Ta4NiCo (I422, #97), +1.5% strain along the [001] axis, no transverse cell relaxation by EAM (force field) (remark: without LO-TO splitting) → maximum zone-center phonon frequency (no LO-TO splitting) 288 1/cm
Mg4Pd2SnGe (P-6m2, #187) by PET-MAD-S 1.6 (machine-learned potential) (remark: without LO-TO splitting) → maximum zone-center phonon frequency (no LO-TO splitting) 306 1/cm